| compound | symmetry | case | theory | remark | result |
|---|---|---|---|---|---|
| the reaction acac* + HI* → Hacac* + I* on Cu(111) | - | Hacac: acetylacetone (enol), acac: acetylacetonate | r2SCAN+rVV10//rev-vdW-DF2 | not checked against measurements | energy change of the surface reaction, each species adsorbed on its own -1.65 eV |
| Al2SiO5 glass | - | reaction Al-O + HCl → Al-Cl + H-O of one molecule with one Al-O bond, for one 1.75 Å Al–O linkage taken as typical, its attacked Al having 4 bonds to O and its outgoing O having 1 to Si and 2 to Al, at 116° and 150° to the linkage | r2SCAN+rVV10 | a learned potential made the glass; the attacked bond doesn't fully break; a higher saddle may lie on the way | zero-point energy correction to the transition-state energy relative to the free gas and the empty glass 0.05 eV |
| amorphous In-Ga mixed oxide with a molar In-to-Ga ratio of 1:1 | - | O atom (neighbours Ga at 1.89 Å (which has 4 O), Ga at 2.15 Å (5 O), In at 2.22 Å (5 O), In at 2.38 Å (4 O); 2.68 Å from the defect) at interstitial H (charge -1; as H on metal; nearest metals Ga at 1.7 Å, In at 1.8 Å, Ga at 2.7 Å, In at 3.1 Å and Ga at 3.3 Å) | LAK ΔSCF on r2SCAN geometries | not checked against measurements; a learned potential made the glass; usually not the lowest form at this charge; includes a lasting rearrangement of the glass; without the cell's charged background, about 0.2 eV higher per unit of positive charge | O 1s core-level shift (CLS) from the mean O binding energy in the pristine film 0.52 eV |
| amorphous InGaZnO_x (In/Ga/Zn molar ratio 10/1/1) | - | In atom (bonded to 6 O; to 5 O without the defect; 2.75 Å from the defect) at interstitial H (charge +1; as a hydroxyl; nearest metals Ga at 2.4 Å, In at 2.6 Å, In at 2.8 Å, In at 2.9 Å and Zn at 3.2 Å) | LAK on r2SCAN geometries | such values missed their lab check, which had only other elements; a learned potential made the glass; includes a lasting rearrangement of the glass | ¹¹⁵In quadrupolar coupling constant C_Q -237 MHz |
| amorphous InGaZnO_x (In/Ga/Zn molar ratio 5/1/6) | - | O atom (neighbours Zn at 2.01 Å (which has 5 O), In at 2.13 Å (5 O), In at 2.15 Å (6 O), In at 2.55 Å (5 O)), defect-free, melt-quenched sample 6, broadened by 1 eV, energy scale aligned to the experimental peak of ZnO | r2SCAN with a full core hole | such values missed their lab check; a learned potential made the glass | oxygen K-edge XAS onset (0.25 Mb cross-section threshold) 531.64 eV; O K-edge XAS intensity-weighted average energy (IWAE, 528–548 eV) 538.02 eV; O K-edge XAS peak position (1st of 3 peaks) 533.6 eV; energy of the 2nd of 3 maxima in the oxygen K-edge X-ray absorption spectrum 537.2 eV; energy of the 3rd of 3 peaks in the O K-edge XAS spectrum 539.3 eV |
| cubic gallium arsenide | - | W_Ga center, charge +1, spin 1, about Td symmetry, nucleus: W with 4 As at 2.46 Å, part of the defect and with the most spin | r2SCAN on HSE06 geometries | transition-metal guests' couplings missed their lab check; the orbital term is left out, and may be large; the isotropic part lacks core polarization; in a test radical the isotropic part was over 25% off the all-electron value | ¹⁸³W anisotropic HFCC (A∥ − A_iso)/2 0.00 MHz |
| Mn substituting for Al at the Σ7 (321)[-111] symmetric tilt grain boundary in CsCl-type NiAl | - | one solute atom per 0.92 nm² | GGA-PBEsol | not checked against measurements | Δ(2γ_int) per solute atom in the Rice-Wang model, solute at its most stable site on either fracture surface (negative = embrittling) 0.34 eV |
| aqueous conversion of [Sr(C2HO4)(H2O)6]⁺ (dodecahedral, singlet, ligand bound by 2 carboxyl O, protonated at carboxyl O) to [Sr(C2HO4)(H2O)7]⁺ (dodecahedral, singlet, ligand bound by 1 carboxyl O, protonated at carboxyl O) | - | balanced by liquid water; ligand, in any protonation state: oxalate | LC-ωPBE-D3(BJ)/SMD//B3LYP-D4 with no outer waters | not checked against measurements | ΔG° at 25 °C 20.7 kJ/mol |
| Si_2O≡Si dangling bond near the Si(001)/HfO2 interface | - | 0.4 Å into the Si from interface 1, the upper (001) face of Si against HfO2, total charge 0, reaction: Si• + NH3 → Si-NH2 + H | RPBE + transition-state theory with a kT/h prefactor | one path at one site in one model; the bonds that change differ from those named; the released atom ends up bonded, not free; the products have a lower arrangement; not checked against measurements | log10(k_rev/s⁻¹) with zero-point energy correction at 125 °C 9.4; log10(k_rev/s⁻¹) with zero-point energy correction at 400 °C 11.1 |
| monoclinic hafnium oxide | P2_1/c | Ti_Hf-Si_Hf pair, charge -1, spin 1/2, about C1 symmetry, nucleus: O with 1 Ti at 2.01 Å and 2 Hf at 2.06 to 2.10 Å, 2.01 Å from the atom with the most spin | r2SCAN on HSE06 geometries | in a test radical the isotropic part was over 25% off the all-electron value | isotropic ¹⁷O hyperfine constant A_iso 2.85 MHz; electron–nuclear dipolar coupling constant T for ¹⁷O (A∥ = A_iso + 2T) -2.20 MHz |
| silicon-I | - | F_i-Se_Si pair, net spin moment: 0 μB for charge +1, 1 μB for charge 0 | DD-r2SCAN | it has rearranged away from the named sites; other motions may carry the capture; such barriers missed their lab check, and real ones can be far lower | Marcus barrier for electron capture in charge state +1 0.13 eV |
| Ti dissolved interstitially in a-SiCN:H with 39% H | - | in charge state +1, E_F = (E_VBM + E_CBM)/2, averaged over the most favourable site per cell | DD-PBE0 on r2SCAN geometries | not checked against measurements; the glass is a bond-switching model | incorporation energy relative to an isolated Ti atom -3.81 eV |
| alumina | R-3c | cleavage on the (10-11) plane, corundum-type structure, with a stepped cut in a cell of 5.13 × 8.46 Å at 95° | HSE06 on r2SCAN geometries | not checked against measurements | relaxed W_sep (two-surface total, lowest-energy r2SCAN geometry found) 4.19 J/m2 |
| β-Si3N4(0001) with 6.0 NH2 and 6.0 NH per nm² | - | C atom (in a molecule with no bond to the surface; bonded to 3 C and Ru; one of 2 alike) of intact adsorbed Ru(EtCp)2, coverage 0.67 per nm² | PBEsol ΔSCF on r2SCAN+rVV10 geometries | its lab check passed, but had no case like this | C 1s core-level binding energy (CLBE, from the surface's pre-adsorption vacuum level, aligned to one measured peak) 289.24 eV |
| InGaZnO4 glass | - | reaction In-O + NH3 → In-NH2 + H-O of one molecule with one In-O bond, one representative 2.13 Å In–O bond, attacked In bonded to 5 O, leaving O bonded to 1 Ga, 2 Zn and 1 In at 110°, 114° and 116° to the bond | r2SCAN+rVV10 | barely checked against measurements; a learned potential made the glass; other bonds change too; probably about 0.2 eV too low, to judge by coupled cluster on molecules; the search is unsure in glasses with a metal | E_TS (vs. free gas + empty glass) 1.94 eV |
| OH-terminated α-cristobalite SiO2(101) with 4.9 single Si-OH groups per nm² | - | band of the O-H stretch of weakly hydrogen-bonded OH bonded to Si (the lower in wavenumber of 2 such; one mode per cell) at the reacting site after the step O-Hf(C5H5)(OH)2* + H2O → O-Hf(OH)3* + CpH (earlier: HfCp(NMe2)3 binds at O-H and loses NMe2 as HNMe2, then H2O replaces the grafted group's NMe2 with OH, releasing HNMe2 (twice)), cell covering 1.6 square nanometres | GGA-PBEsol | not checked against measurements; the product may have lower forms; rough, from few k-points | IR intensity per cell summed over both in-plane directions 570 km/mol |
| tantalum diboride | P6/mmm | vacancy-mediated cadmium diffusion, on the Ta sublattice, in a pair with one Ta vacancy | r²SCAN | not checked against measurements; the ideal crystal is unstable in this method; a structure wasn't relaxed in its final electronic state; activation energies built on it missed their lab check | migration barrier within the (001) plane 6.02 eV; upper limit on the migration energy for diffusion in all three dimensions 8.06 eV; E_saddle,max (solute hops) − E_min (solute–vacancy pair) 0.61 eV |
| ZnSnO3 glass | - | reaction Zn-O + NH3 → Zn-NH2 + H-O of one molecule with one Zn-O bond, Zn–O scission at a site chosen as representative, 2.1 Å bond, target Zn bound to 6 O, leaving-group O shared by 3 Zn and 1 Sn at 89°, 107° and 148° to the cleaved bond | rev-vdW-DF2 on r2SCAN+rVV10 geometries | barely checked against measurements; a learned potential made the glass; other bonds change too; probably about 0.2 eV too low, to judge by coupled cluster on molecules; the search is unsure in glasses with a metal; the energy may include a settling of the glass | E_TS (vs. free gas + empty glass) 1.91 eV |
| reaction of the H2PO4⁻ anion with Si(CH3)3–NHSiH3 (model compound for SiCN) that cleaves the Si–N linkage in water | - | 3 extra explicit H2O, [etchant] = 1 M, direct route, no adduct | ωB97M-V/C-PCM//B3LYP-D4 | this method missed its lab check | ΔG_RC relative to isolated reactants (T = 25 °C) 22.2 kJ/mol; ΔG(separated reactants → TS, 25 °C) for concerted Si–O formation and Si–N cleavage 115.2 kJ/mol; ΔG of the product complex vs. separated reactants (25 °C) -25.1 kJ/mol |
| the reactant complex of the gas-phase abstraction Rh(Me-amd)(CO)2 + O → Rh(CH3NC(CH3)NCH2)(CO)2 + OH | - | triplet; Me-amd: N,N'-dimethylacetamidinate | ωB97X-D3(BJ) | - | entropy difference ΔS vs. free reactants (298 K, 1 bar) -127.7 J/(mol K); length of the additional Rh-O bond between the two reactants 2.10 Å; bond order (Mayer) of the additional Rh···O bonding interaction between the reactants 0.81; Hirshfeld group charge Q of the atoms originating from the first reactant 0.34 e; net spin population (α − β) on the first reactant moiety 0.75 |
| perovskite SrZrO3/BaZrO3 (111) superlattice | - | 1 and 1 cation planes in turn, stress-free, space group Pmn21 | r2SCAN+rVV10 | not checked against measurements | ECoN(Ba) 10.7; maximum deviation of barium from its ideal crystallographic position 0.03 Å; mean zirconium–ligand distance 2.099 Å; shortest bond distance involving zirconium 2.091 Å; ECoN(Zr) 6; maximum deviation of zirconium from its ideal crystallographic position 0.02 Å |
| the reaction Ni(CH2CHCH2)2* → Ni(CH2CHCH2)* + CH2CHCH2* on Ni/Si-terminated NiSi(111) precovered with 1.7 CH2CHCH2 per nm² | - | 1.16 nm² cell | harmonic transition-state theory on optB88-vdW//rev-vdW-DF2 | the same calculation in rev-vdW-DF2 missed its lab check on clean surfaces' barriers; the layer rearranges into a higher form than its reference, and a lower one may exist; may be too fast, as any rise to the separated fragments isn't counted | log10 k_fwd (s⁻¹) at 200 °C 11.7; log10 k_fwd (s⁻¹) at 300 °C 12.0; log10 k_fwd (s⁻¹) at 400 °C 12.2; log10 γ (reaction probability per gas-phase collision with the surface, no blocking by the layer, 300 °C) 0.0 |
| wurtzite AlN | P63mc | O on N's site next to Sc on Al's site, charge +1, atom: Sc with 3 N at 2.02 to 2.06 Å and 1 O at 2.10 Å, part of the defect | PBEsol ΔSCF on r2SCAN geometries | such values missed their lab check, which had only other elements | Sc 2p core-level shift with respect to Sc_Al in the 0 charge state 1.04 eV |
| zinc-blende CdTe | F-43m | Sn on Cd's site, charge +2, atom: Te with 1 Sn at 2.81 Å and 3 Cd at 2.96 Å, 2.8 Å from the defect | PBEsol ΔSCF on r2SCAN geometries | such values missed their lab check, which had only other elements; less sure, as charge may have moved towards the hole | Te 3d BE shift vs. pristine crystal 0.93 eV |
| Mo(CO)6 adsorbed on bare rutile SnO2(110) | - | coverage 0.78 per nm², intact | rev-vdW-DF2//r2SCAN+rVV10 | not checked against measurements; depends on the slab's thickness | adsorption energy (negative if bound) -0.77 eV |
| Si–O bond scission by the HF2⁻ ion in water for the SiH(OSiH3)2–OSiH3 cluster model of hydrogen silsesquioxane (HSQ) | - | associative pathway, 3 additional explicit waters, etchant concentration 1 mol/L | B3LYP-D4/C-PCM | this method missed its lab check | increase in Gibbs energy at 25 °C across the pair of points setting the barrier in ωB97M-V 65.8 kJ/mol |
| aqueous hydrolysis of Si(OH)3-OH at the Si–O linkage | - | no explicit water beyond the model, etchant concentration 1 mol·L⁻¹, secondary associative path (not the lowest found) | ωB97M-V/SMD//B3LYP-D4 | this method missed its lab check | maximum Gibbs energy rise from the reactants or any minimum to a later transition state at 25 °C 140.8 kJ/mol |
| initially clean hexagonal La2O3(0001) slab in which 1.7 O nm⁻² have each been replaced by 2 Cl | - | simulation cell with a 1.20 nm² cross-section parallel to the surface | r2SCAN+rVV10 | from a provisional projection | mean Cl-La ICOHP for added Cl bonded to 3 La -2.33 eV; mean ICOBI per Cl–La bond, added Cl with 3 La neighbors 0.35 |
| EtOH adsorbed on bare monoclinic ZrO2(001) | - | molecularly adsorbed at 0.93 per nm² | HSE06-D3//r2SCAN+rVV10 | the surface is metastable, as it has a lower form; at best metastable, as a reacted form is lower in r2SCAN+rVV10 | adsorption energy (negative if bound) -1.71 eV |
| amorphous In-Zn mixed oxide with a molar In-to-Zn ratio of 1:5 | - | metal atom (of those within 4 Å) whose 1s level changes most at an O vacancy (charge +2) | LAK ΔSCF on r2SCAN geometries | not checked against measurements; a learned potential made the glass; some sites aren't minima in HSE06; some sites include a lasting rearrangement of the glass | dispersion (1 s.d.) of zinc 2p core-level shifts among the 24 such sites occupied by zinc 0.31 eV |
| platinum cobaltate delafossite | - | monocrystalline, zero surface specularity, mean over crystallographic orientations | r2SCAN + a Boltzmann size-effect model | not checked against measurements; its bulk resistivity comes from a calculation that missed its lab check | electrical resistivity as a 5 nm thin film at 295 K 17600 μΩ cm; electrical resistivity as a 10 nm thin film at 295 K 10000 μΩ cm; electrical resistivity as a 20 nm thin film at 295 K 6080 μΩ cm; electrical resistivity as a 50 nm thin film at 295 K 3540 μΩ cm |
| surface reaction SiHI3(a) → SiI3(a) + H(a) on the Si termination of hexagonal MoSi2(10-11) | - | - | harmonic transition-state theory on rev-vdW-DF2 | this method missed its lab check on barriers; the surface itself rearranges; an adsorbate has partly split; the saddle is mainly another motion than the bond's breaking; further bonds break past the saddle | 300 °C reverse rate constant per site at unit coverages, log10(k/s⁻¹) 0.4 |